DFT results

GGA-PBEsol run on monoclinic NiZn13 (C2/m) finished: bulk modulus = 86 GPa
r²SCAN run on Ti2AlN (P63/mmc), Si substituting for Al, 1 in 8 finished: substitution energy = -0.07 eV
GAM run on Hf3SnSe6Te2, substitutional bromine impurity at the tellurium site (next to 3 Hf) in a sheet, substituted fraction x = 1/6 finished: density of states within about 0.4 eV of the Fermi level = 0.155 states/eV per atom
SCAN+rVV10 run on monoclinic Sc3Ag3Te2Se4 (C2/m) finished: energy of mixing from ScAgTe2 and ScAgSe2 in the P-3m1 structure = 6.790 meV/atom
HSE06 run on monoclinic Ba2CN2I2 (C2/m), (010) face, 11.9 Å thick (remark: doubtful: the cells may differ in a second way, such as a distortion that only some of them made, so their differences needn't come from the stated change) finished: computed band gap = 4.14 eV
r2SCAN+rVV10 run on trigonal ordered Hf0.5Ti0.5I3 (P-31m) finished: lattice constant a = 7.217 Å, lattice constant c = 6.526 Å
GGA-PBEsol run on tetragonal YRuSi (P4/nmm), substitutional titanium impurity at the ruthenium site, substituted fraction x = 1/8 finished: density of states within about 0.4 eV of the Fermi level = 0.755 states/eV per atom
HSE06 run on monoclinic TaMo3S4Te4 (Pm), neutral tellurium monovacancy (site 2 of 4), 24-atom simulation cell, with respect to the elemental phases (remark: doubtful: it includes the strain energy of another functional's geometry) finished: defect formation energy = 1.87 eV
HSE06 run on tetragonal Pt4NiAg (P4/mmm), (110) face, 3.9 Å thick finished: computed band gap = 0.00 eV
HSE06 run on trigonal Mn2NiO8 (P-3), isolated sheet, 3 monolayers finished: net moment = 0.18 μB per atom
GGA-PBEsol run on rocksalt columbium carbide (Fm-3m), substitutional lead impurity at the niobium site, substituted fraction x = 1/16 finished: substitution energy = 7.88 eV
r²SCAN run on tetragonal BaMgRu2O8 (I-4) finished: largest spin moment on one atom = 1.055 μB, density of states within about 0.4 eV of the Fermi level = 0.356 states/eV per atom, spin polarisation near the Fermi level = 14.06 %
r²SCAN run on trigonal K3HfNb2O9 (P-3m1), neutral hafnium-on-niobium antisite, supercell size: 30 atoms finished: mean outward shift of the defect site's first shell of neighbours = 0.060 Å, largest shift of a host atom = 0.067 Å
HSE06 run on monoclinic IrGe2 (C2/m), neutral germanium monovacancy (site 2 of 3), 36-atom cell, Ge-rich growth conditions (remark: doubtful: it includes the strain energy of another functional's geometry) finished: defect formation energy = 2.05 eV
mBEEF run on Ti2TaNbC4 (Pmm2) finished: density of states within about 0.4 eV of the Fermi level = 0.297 states/eV per atom
HSE06 run on Ga2GeTe (I-42d), (110) surface, 8.4 Å film finished: ionization potential = 4.98 eV
HSE06 run on trigonal Mn4FeGe3 (P-31m), neutral iron monovacancy, supercell size: 32 atoms finished: density of states within about 0.4 eV of the Fermi level = 0.310 states/eV per atom, spin polarisation near the Fermi level = -25.73 %, net spin moment of the cell = 63.76 μB, largest spin moment on one atom = 3.841 μB
HSE06+D3 run on Mo2S2SeTe (Cm), sheet, 1 layer finished: computed band gap = 1.93 eV
SevenNet-0 (machine-learned potential) run on trigonal Cu2Al3 (P-3m1), substitutional niobium impurity at the aluminum site (11-fold site), substituted fraction x = 1/18 finished: substitution energy = 0.05 eV
r²SCAN run on hexagonal MoIr6Rh (P-6m2), neutral nitrogen in an interstitial position, supercell size: 24 atoms finished: density of states within about 0.4 eV of the Fermi level = 0.872 states/eV per atom
PBEsol+DMFT run on tetragonal MgCoB (P4/nmm) finished: largest lasting moment of a d shell in the paramagnet = 0.050 μB, largest instantaneous moment of a d shell = 1.362 μB
MACE-MPA-0 (machine-learned potential) run on tetragonal PbCd2HgSe4 (I-42m) finished: elastic constant C44 = 5.93 GPa, highest zone-centre vibration of the computed cell = 144.2 cm⁻¹, energy of mixing from PbCd3Se4 and PbHg3Se4 in the I-42m structure = 0.643 meV/atom, Poisson's ratio (Hill average) = 0.420, longitudinal speed of sound in a polycrystal = 2.657 km/s, transverse speed of sound in a polycrystal = 0.988 km/s
r²SCAN run on cubic BaSr7Ti8O24 (Pm-3m), neutral oxygen monovacancy (site 1 of 2), 40-atom simulation cell, with respect to the elemental phases (remark: doubtful: the cells may be in different spin or electronic states, so their differences needn't come from the stated change) finished: defect formation energy = 5.85 eV
GGA-PBEsol run on PdAl, (110) thin film, thickness t ≈ 10 Å finished: lattice constant a = 4.851 Å, lattice constant b = 6.860 Å, mean distance to the nearest neighbour = 2.517 Å, height between the outermost atoms = 9.553 Å
r²SCAN run on rhombohedral SrRu2IrGa4 (R-3m), substitutional platinum impurity at the iridium site, substituted fraction x = 1/4 finished: substitution energy = -0.41 eV
r²SCAN run on orthorhombic Ti2Sn (Cmcm), (001) face, 4.4 Å thick finished: surface energy = 1.66 J/m²
PET-OMat-S (machine-learned potential) run on orthorhombic Pd8InSn2 (Immm) finished: lowest optical phonon at the zone centre (negative if imaginary) = 54.52 cm⁻¹
HSE06 run on PbMn2Cl6 (P-31m), (10-11) surface, 12.4 Å film finished: net moment = 1.11 μB per atom
HSE06 run on monoclinic Rb4K4Ag4As3P (Cm) finished: mean distance from P to its 2 nearest neighbours = 2.453 Å, mean distance from As to its 2 nearest neighbours = 2.546 Å
PET-OMat-S (machine-learned potential) run on rhombohedral Cs3Rb2AuBi2 (R-3m) finished: volume = 47.4 Å³ per atom
WC run on orthorhombic ZrAu3 (Pmmn), (100) face, 12.0 Å thick finished: density of states within about 0.2 eV of the Fermi level = 0.613 states/eV per atom
optB88-vdW run on orthorhombic ordered W3Se0.5S1.5 (Amm2) (remark: doubtful: it includes the strain energy of another functional's geometry) finished: energy of formation = -0.09 eV per atom